cubic Ba₂TiFeO₆ [No. 225] by r²SCAN (remark: without LO-TO splitting) -> highest Γ-point phonon frequency 673 cm-1
MgZn4Se3Te2 [R3m] by GGA-PBEsol (remark: without LO-TO splitting) -> highest Γ-point phonon frequency 310 cm-1
cubic CdHf₃N₄ [No. 221] by PET-MAD-S 1.6 (machine-learned potential) (remark: without LO-TO splitting) -> highest Γ-point phonon frequency 542 cm-1
orthorhombic MgZn₂S₂Te [No. 44] by PET-MAD-S 1.6 (machine-learned potential) (remark: without LO-TO splitting) -> highest Γ-point phonon frequency 350 cm-1
hexagonal Hf₂OS [No. 194] by GGA-PBEsol (remark: without LO-TO splitting) -> highest Γ-point phonon frequency 377 cm-1
CdSnO3 [P21/m] by GGA-PBEsol (remark: without LO-TO splitting) -> highest Γ-point phonon frequency 652 cm-1
BaPdAlIn [R3m], on the lattice of BaPdZnIn by HSE (remark: without LO-TO splitting) -> highest Γ-point phonon frequency 250 cm-1
SrMg2Sb2O8 [R-3], on the lattice of SrMg2P2O8 by r²SCAN+D3(BJ) (remark: without LO-TO splitting) -> highest Γ-point phonon frequency 878 cm-1
LaNiSb [F-43m] by PET-OMat-S (machine-learned potential) (remark: without LO-TO splitting) -> highest Γ-point phonon frequency 154 cm-1
rhombohedral In₄S₃SeTe₂ [No. 160], lattice parameters set to Sb₄S₃SeTe₂ values by rVV10 (remark: without LO-TO splitting) -> highest Γ-point phonon frequency 229 cm-1
orthorhombic Al₃As₂Sb [No. 44], +3% equibiaxial strain in (010) by GGA-PBEsol (remark: without LO-TO splitting) -> highest Γ-point phonon frequency 336 cm-1
tetragonal Al₂CO [No. 122] by r²SCAN (remark: without LO-TO splitting) -> highest Γ-point phonon frequency 830 cm-1